Computed values

Formula & Symmetry & Case & Functional & Remark & Result \\
\hline
α-cristobalite SiO$_{2}$(101) surface with 4.9 single silanol groups per nm² & - & band of the bend of OH bonded to Si (mixed with the Si-O stretch of OH bonded to Si; motion of the slab's own bonds; one mode per cell) at the reacting site before the step O-MoCl4* + H2S → O-MoCl3(SH)* + HCl (earlier: MoCl5 binds at O-H and loses Cl as HCl), cell covering 1.6 square nanometres & DFT (PBEsol) & such values missed their lab check in r2SCAN+rVV10 & harmonic wavenumber 981 cm-1 \\
pristine InP(110) & - & Si atom (in H2ISi; bonded to 2 H and I, and to P of the surface) of reacted SiH2I2 (split into H2ISi (on In and P) and I (on In)), areal coverage of 0.68 per square nanometer & PBEsol ΔSCF on r2SCAN+rVV10 geometries & not checked against measurements; other products may be lower & core-level Si 2p3/2 binding-energy shift (relative to Si bonded to 2 H and 2 I in gaseous SiH2I2) -1.84 eV \\
amorphous Si3N4 with 4.3 NH2 and 4.3 NH per nm² & - & reaction N-H* + SiH3(NiPr2) → N-SiH3* + HNiPr2 (first ligand exchange), calculated in a cell of 1.16 square nanometers & HSE06-D3(BJ)//r2SCAN+rVV10 & not checked against measurements; its edge-sharing tetrahedra may be unusually reactive; one patch of a glass that a learned potential made & reaction energy (from the separated reactants to the separated products) -0.61 eV; reaction energy (from the separated reactants to the adsorbed products, before desorption) -1.09 eV; desorption energy of the gaseous product 0.48 eV \\
interstitially incorporated Nb in amorphous MoN & - & inserted into the largest voids, then relaxed, average over sites & DFT (r2SCAN) & this method missed its lab check; a learned potential made the glass; single hops understate the barrier to diffusion & barrier of the easiest single hop 1.35 eV; solution energy at the easiest hop's saddle (against bulk Nb) 0.53 eV \\
gaseous YEt2(OH) & - & name: diethyl(hydroxo)yttrium & ωB97M-V without VV10//ωB97X-D3(BJ) & - & dipole moment 1.93 D \\
missing nitrogen atom with 2 added hydrogen atoms near the Si(001)/Si$_{3}$N$_{4}$ interface & - & distance from interface 1 into the amorphous Si$_{3}$N$_{4}$: 2.1 Å & HISS & one site in one model; includes a wider rearrangement of the stack; the defect moves or rebonds away from this site; the same calculation in HSE06 missed its lab check & transition level above valence band of Si (+3/-1) 0.30 eV \\
otherwise bare AlSb(110) & - & reaction CH3* → CH3(g) (desorption of a radical) at a surface Al atom, an adjacent Sb free of adsorbates, cell area 1.61 nm² & r2SCAN+rVV10 & not checked against measurements & desorption energy 1.77 eV \\
clean m-ZrO$_{2}$($\bar{1}$11) & - & O atom (bonded to C, and to Zr of the surface; O-C 1.27 Å, O-surface Zr 2.22 Å) of intact adsorbed dicobalt hexacarbonyl tert-butylacetylene, areal coverage of 0.75 per square nanometer & HSE06 ΔSCF on r2SCAN+rVV10 geometries & its lab check passed, but had no case like this; at best metastable, as a reacted form is lower & core-level O 1s binding energy (from the vacuum level of the adsorbate-free surface, calibrated to one measured line) 536.21 eV; core-level O 1s binding-energy shift (relative to the substrate's own line) 1.03 eV \\
dimerized Si(100)-(2×1) slab with one Si–NH$_{2}$ and one Si–H bond per dimer (all Si–NH$_{2}$ on the same side of the row) & - & band of the Si-N stretch of NH2 bonded to Si (2 modes per cell) at the reacting site after the step N-H* + SiMe3(NMe2) → N-SiMe3* + HNMe2, cell covering 1.2 square nanometres & DFT (PBEsol) & the product may have lower forms & harmonic wavenumber (intensity-weighted mean) 772 cm-1 \\
rutile GeO2 & P42/mnm & Au on Ge's site, charge 0, spin 1/2, about C2h symmetry, nucleus: Ge with 6 O at 1.82 to 1.93 Å, 2.94 Å from the atom with the most spin, mean of 2 alike & r2SCAN on HSE06 geometries & the isotropic part lacks core polarization & isotropic ⁷³Ge hyperfine coupling a 6.07 MHz; axial ⁷³Ge hyperfine coupling b (A∥ = a + 2b) -0.17 MHz \\
monoclinic hafnium dioxide & - & nitrogen–indium defect pair (N$_\text{O}$–In$_\text{Hf}$), charge +1, spin 1/2, on the O site with 3 Hf at a mean 2.08 Å, about C1 symmetry, nucleus: O with 1 N at 1.39 Å and 3 Hf at 2.24 to 2.29 Å, 1.39 Å from the atom with the most spin & hybrid DFT (HSE06) & - & principal ¹⁷O hyperfine value (smallest in size) 6.59 MHz; principal ¹⁷O hyperfine value (middle in size) 10.3 MHz; principal ¹⁷O hyperfine value (largest in size) -54.9 MHz; core-polarization part of the isotropic ¹⁷O hyperfine coupling 15.1 MHz \\
hexagonal La2O3 & P-3m1 & Hf on La's site next to Hf on La's site, in its lowest form at each charge & hybrid DFT (HSE06) & depends on the cell's size; not checked against measurements & change in formation energy at a hydrostatic volume change of +1.5% (charge -2, Fermi level at the valence band top) -52 meV; change in formation energy at -2% biaxial strain in the (001) plane (charge -2, Fermi level at the valence band top) -85 meV; change in formation energy at +2% biaxial strain in the (001) plane (charge -2, Fermi level at the valence band top) -297 meV; change in formation energy at -1% strain under uniaxial stress along [100] in the most favourable orientation (charge -2, Fermi level at the valence band top) -94 meV \\
bare Cu(111) & - & N atom (bonded to 2 C and Si, and to Cu of the surface) of intact adsorbed SiH3(NMe2), coverage 1.14 per nm² & r2SCAN on r2SCAN+rVV10 geometries & - & Bader charge of N (ground state) -1.49 e; Bader charge of N (with the core hole, counting its charge) -1.32 e; adsorbate's gain of Bader electrons with the core hole (which overstates the charge transfer) 0.61 \\
Al$_{2}$O$_{3}$ film on the Al$_{0.25}$Ga$_{0.75}$N(0001) substrate & - & Al atom (bonded to 1 H at 1.60 Å and 3 O at 1.72 to 1.80 Å; bonded to the added H; 4.3 Å into the amorphous Al2O3 from the interface at the Ga face (0001) of Al0.25Ga0.75N) at interstitial H (charge -1; 3.4 Å into the amorphous Al2O3 from the interface at the Ga face (0001) of Al0.25Ga0.75N) in a stack & hybrid DFT (HSE06) & one small model of the interface; the glass has partly ordered & intrinsic-atomic-orbital (IAO) charge of Al (ground state) 1.30 e \\
amorphous ternary oxide containing gallium and zinc in a mole ratio of 1 to 5 & - & Ga atom (bonded to 4 O; 2.23 Å from the defect) at interstitial H (charge -1; as a hydroxyl; nearest metals Ga at 2.2 Å, Ga at 2.5 Å, Zn at 2.6 Å, Zn at 2.6 Å and Zn at 2.9 Å) & LAK on r2SCAN geometries & such values missed their lab check; a learned potential made the glass; it may ionize in a larger cell; metals trap two of the electrons, and in HSE06 such forms are almost never as stable as charge +1 & quadrupole coupling C_Q of ⁷¹Ga -12.7 MHz \\
amorphous In-Ga-Zn oxide (In:Ga:Zn = 2:3:1) & - & Ga atom (bonded to 4 O and 1 H; to 5 O without the defect; 1.85 Å from the defect) at interstitial H (charge -1; as H on metal; nearest metals In at 1.8 Å, Ga at 1.9 Å, In at 2.5 Å, Zn at 2.6 Å and In at 3.2 Å) & DFT (r2SCAN) & not checked against measurements; a learned potential made the glass; usually not the lowest form at this charge; without the cell's charged background, about 0.2 eV higher per unit of positive charge; with the core hole its sign may differ & initial-state Ga 1s binding-energy shift (relative to its element's mean in the defect-free film) -0.03 eV; initial-state Ga 1s binding-energy shift (relative to the same atom without the defect) 0.16 eV \\
amorphous In-Ga-Zn oxide (In:Ga:Zn = 1:3:6) & - & O atom (neighbours Ga at 1.94 Å (which has 4 O), Zn at 2.00 Å (4 O), Zn at 2.05 Å (3 O), Zn at 2.10 Å (3 O); 2.64 Å from the defect) at interstitial H (charge -1; as H on metal; nearest metals Zn at 1.6 Å, Zn at 1.7 Å, Zn at 2.9 Å, Zn at 3.1 Å and Zn at 3.2 Å) & HSE06 ΔSCF on r2SCAN geometries & not checked against measurements; a learned potential made the glass; usually not the lowest form at this charge; includes a lasting rearrangement of the glass; without the cell's charged background, about 0.2 eV higher per unit of positive charge & core-level O 1s binding-energy shift (relative to its element's mean in the defect-free film) 0.11 eV \\
gaseous Ti(CF3)4 & - & name: tetrakis(trifluoromethyl)titanium & G0W0@ωB97X-D3(BJ)//ωB97X-D3(BJ) & not checked against measurements & binding energy of occupied level 7 (counted from the highest, with levels of like energy grouped) 20.1 eV; binding energy of occupied level 8 (counted from the highest, with levels of like energy grouped) 20.5 eV; binding energy of occupied level 9 (counted from the highest, with levels of like energy grouped) 23.7 eV; binding energy of occupied level 10 (counted from the highest, with levels of like energy grouped) 38.5 eV \\
layered hexagonal AlN co-doped with 8.33 cat% Mg and 8.33 cat% Ge, held flat & - & fully relaxed, single Al$_{40}$Mg$_{4}$Ge$_{4}$N$_{48}$ SQS & DFT (LDA) & not checked against measurements & energy relative to the wurtzite phase 188.9 meV per formula unit \\
CuAu-I ordered In$_{0.5}$Ga$_{0.5}$As & P$\bar{4}$m2 & vacancy–silicon defect pair (Vac$_\text{In}$–Si$_\text{In}$), In and Ga in alternate (001) planes (the real alloy is mostly random), charge -2, Cs symmetry, local vibrational mode: the 3rd highest of 3 & RPBE at r2SCAN's lattice & - & harmonic wavenumber (64-site cell, one k-point) 336 cm-1 \\
Si$_{0.5}$Ge$_{0.5}$(100)-(2×1):Cl (one Cl per dimer atom) & - & etch step (*Ge)(*Si)GeCl2 + HCl(g) → (*Ge)GeCl3 + *SiH (HCl breaking the Ge-Si back bond; once the site has reacted with 1 Cl2), Ge site (starting bonds Cl 2.18, Cl 2.27, Si 2.44, Ge 2.52 Å) whose 2.44 Å bond is broken, cell area 1.22 nm² & r2SCAN+rVV10 & not checked against measurements; includes the strain of a crowded layer; one random arrangement of the alloy & adsorption energy before reaction (negative if bound) -0.18 eV; reaction energy (from the separated reactants to the product) 0.11 eV \\
amorphous MgAl2O4 & - & reaction Al-O + HF → Al-F + H-O of one molecule with one Al-O bond, at one 1.76 Å bond picked for a low transition state, with the attacked Al bonded to 4 O, and the leaving O to 2 Al and 1 Mg at angles of 109° and 151° to the bond & rev-vdW-DF2 on r2SCAN+rVV10 geometries & barely checked against measurements; a learned potential made the glass; other bonds change too; probably about 0.2 eV too low, to judge by coupled cluster on molecules; the search is unsure in glasses with a metal; includes the molecule's move from another atom, where it may react more easily; the attacked bond doesn't fully break; a higher saddle may lie on the way & activation barrier (from the molecule's lowest state beside the bond) 0.13 eV \\
bixbyite In2O3 & Ia-3 & C on O's site next to interstitial H, net spin 1 μB at charge 0 and 0 μB at charge -1 & DD-r2SCAN & one charge is never the lowest (negative U); such values missed their lab check & relaxation energy (charge 0, from the geometry of charge -1) 0.91 eV; Huang Rhys factor (charge 0, from the geometry of charge -1) 24; effective phonon energy (charge 0, along the 0/-1 configuration coordinate) 33 meV; relaxation energy (charge -1, from the geometry of charge 0) 1.08 eV; Huang Rhys factor (charge -1, from the geometry of charge 0) 26; effective phonon energy (charge -1, along the 0/-1 configuration coordinate) 38 meV \\
amorphous-phase HfOF$_{2}$ & - & reaction Hf(py)* + 4 F* → Hf vacancy + HfF4(py)(g) (py = pyridine) at a top Hf atom (originally bonded to 6 F), simulation cell with a 1.39 nm² cross-section parallel to the surface & rev-vdW-DF2//r2SCAN+rVV10 & not checked against measurements; a state may be metastable; one site of one small amorphous model & desorption energy of the etch product 2.41 eV \\
4H-SiC & P63mc & S on C's site next to S on C's site, 4H polytype, charge 0, on the C site with 4 Si at 1.89 Å and the C site with 4 Si at 1.88 to 1.90 Å, atom: S with 4 Si at 2.17 to 2.54 Å, part of the defect & r2SCAN ΔSCF & such values missed their lab check, which had only other elements & core-level S 2p binding-energy shift (relative to S on C's site at charge +2) -1.52 eV; initial-state part of the S 2p shift (relative to S on C's site at charge +2) -1.46 eV; final-state (screening) part of the S 2p shift (relative to S on C's site at charge +2) -0.06 eV \\
amorphous mixed oxide of indium, gallium and zinc in the atomic proportions 10:1:1 & - & O atom (bonded to 4 In; 3.31 Å from the defect) at an O vacancy (charge +2; the missing O was bonded to 2 In and 1 Zn; nearest metals Zn at 1.7 Å, In at 2.5 Å, In at 2.6 Å, In at 3.4 Å and In at 3.5 Å) & DFT (r2SCAN) & such values missed their lab check; a learned potential made the glass & quadrupole coupling C_Q of ¹⁷O 1.88 MHz; field-gradient asymmetry η 0.61 \\
near-interface Ga vacancy with added H in an amorphous HfO$_{2}$/amorphous InGaZnO$_{4}$ stack & - & distance from interface 1 into the amorphous InGaZnO$_{4}$: 1.0 Å & hybrid DFT (HSE06) & one site in one model & net spin moment (charge state -1) 1 μB; length of the H atom's shortest bond, to O (charge state -1) 0.990 Å; intrinsic atomic orbital (IAO) charge of the H atom (charge state -1) 0.37 e; largest Hirshfeld spin of one atom, on O (charge state -1) 0.80 μB \\
Y atom dissolved interstitially in amorphous SiOCN with 11% H content & - & E$_{F}$ = E$_{g}$/2 above the VBM & DD-PBE0 on r2SCAN geometries & not checked against measurements; the glass is a bond-switching model & most stable charge state 1 e \\
gallium mononitride & - & beryllium–manganese defect pair (Be$_\text{i}$–Mn$_\text{Ga}$), charge +1, spin 5/2, about Cs symmetry, nucleus: Ga with 4 N at 1.91 to 1.97 Å, 3.21 Å from the atom with the most spin & hybrid DFT (HSE06) & the isotropic part lacks core polarization & principal ⁶⁹Ga hyperfine value (smallest in size) 11.5 MHz; principal ⁶⁹Ga hyperfine value (middle in size) 12.1 MHz; principal ⁶⁹Ga hyperfine value (largest in size) 14.5 MHz \\
Ga vacancy (V_Ga) near the heterojunction of pseudomorphic In$_{0.5}$Ga$_{0.5}$As with InP(001) & - & 8.1 Å into the In0.5Ga0.5As from interface 1, at a site bonded to 4 As, Fermi level at the VBM of In0.5Ga0.5As, against α-Ga & hybrid DFT (HSE06) & one site in one model; a broken-symmetry spin state; a hybrid's energy for a metal is a doubtful reference; not checked against measurements & formation energy (charge -1) 4.14 eV \\
uncovered (111) face of palladium & - & Al atom (in C2H6Al; bonded to 2 C, and to 3 Pd of the surface) of the adsorbed product of the step AlMe3 → AlMe2* + Me*, areal coverage of 0.95 per square nanometer & RPBE ΔSCF on r2SCAN+rVV10 geometries & its lab check passed, but had no case like this; its calibration, in a metal, may not carry over; the product may have lower forms & core-level Al 2p3/2 binding energy (from the Fermi level, calibrated to one measured line) 72.63 eV \\
one Ti adatom on strained W(110) (ε$_{xx}$ = ε$_{yy}$ = +3%) & - & - & r2SCAN+rVV10 & this method missed its lab check on metal adatoms & adsorption energy from the free atom (negative if bound) -5.285 eV \\